Simulation summary

Crystal & System & Method & Remark & Result \\
\hline
bare alpha-Al$_{2}$O$_{3}$ (0001) & Ti atom (bonded to 4 F, and to 3 O of the surface) of intact adsorbed TiF4, coverage = 0.73/nm2 & r2SCAN ΔSCF on r2SCAN+rVV10 geometries & not checked against measurements; partly dissociated, with a bond stretched by over 18%; less sure for a transition metal in a compound & initial-state contribution to the Ti 2p3/2 core-level shift relative to Ti bonded to 4 F in gas-phase TiF$_{4}$ 0.27 eV \\
OH/H-terminated Si(100)-(2×1) (one of each per dimer, all OH on the same side of the dimer row) & Ti atom (bonded to 4 Br, and to O of the surface) of intact adsorbed TiBr4, coverage = 0.85/nm2 & r2SCAN ΔSCF on r2SCAN+rVV10 geometries & not checked against measurements; the surface is metastable, as it has a lower form; less sure for a transition metal in a compound & initial-state contribution to the Ti 2p3/2 core-level shift relative to Ti bonded to 4 Br in gas-phase TiBr$_{4}$ -0.37 eV \\